WC run on PdIn2 in Fddd, (010) surface, 9.8 Å film finished: DOS near EF (about ±0.2 eV) = 0.373 states/eV per atom
AM05 run on CuIn₂AsSe₂ in I4̄m2, no. 119, (100) facet, d_slab = 4.2 Å (remark: doubtful: it includes the strain energy of another functional's geometry) finished: surface energy = 0.35 J m-2
r2SCAN+SOC run on Ba4Sr4Ca5 in P-1, neutral Sr-on-Ca antisite (next to 4 Ba and 8 Ca), 26-atom cell finished: DOS near EF (about ±0.4 eV) = 1.396 states/eV per atom
PBEsol run on SrFeN₂ in P2₁/c, no. 14 finished: Debye temperature from elastic wave velocities = 342.2 K
PBEsol run on Zn₂SiO₄ in P3̄m1, no. 164, nitrogen substitutional on oxygen (4-fold site), dopant: N, 6.25% finished: cell spin magnetic moment = 0.999 μB, maximum site-projected spin moment = 0.351 μB
SCAN run on Sn₅Ge₃Si₄ in P3m1, no. 156, antimony substitutional on tin (site 4 of 5), dopant: Sb, 20% finished: theoretical occupied-unoccupied gap = 0.000 eV
PBEsol run on ScSiSe₃, sheet finished: electron affinity (EA) = 4.94 eV
PBEsol run on Ba₃FeN₃ in P6₃/m, no. 176, chlorine substitutional on nitrogen, sublattice concentration 1/12 finished: substitutional energy = -0.73 eV
PBEsol run on Ta3C2 in R-3m, (11-20) surface, 6.2 Å film finished: surface energy = 3.82 J m-2
r2SCAN run on Fe₃Ga₂ in R3̄m, no. 166, (101̄1) facet, d_slab = 6.7 Å finished: DOS near EF (about ±0.2 eV) = 0.408 states/eV per atom, spin polarization near EF = -13.42 %, maximum site-projected spin moment = 2.991 μB
LDA run on Mg₃Si₂ in P4/mbm, no. 127, neutral interstitial krypton, cell size N_atoms = 40 finished: DOS near EF (about ±0.4 eV) = 0.297 states/eV per atom
SCAN+rVV10 run on RbScO2 in I-42d finished: direction-averaged hole mass mh (harmonic mean) = 1.997 m0
HISS run on HfZrTi₂As₂ in I4mm, no. 107, (100) facet, d_slab = 5.6 Å finished: work function Φ = 3.72 eV
r2SCAN run on Cr₃Si in Pm3̄n, no. 223, niobium substitutional on chromium, sublattice concentration 1/24 finished: substitutional energy = 0.35 eV
PBEsol run on GaAl5P4As2 in Cm, Ge substituting for P (site 4 of 4), 1 in 12 (remark: doubtful) finished: cell spin magnetic moment = 0.434 μB, maximum site-projected spin moment = 0.070 μB
r2SCAN+rVV10 run on NaLa₂FeO₆ in R3̄, no. 148, neutral interstitial hydrogen, cell size N_atoms = 30 finished: cell spin magnetic moment = 8 μB, maximum site-projected spin moment = 2.411 μB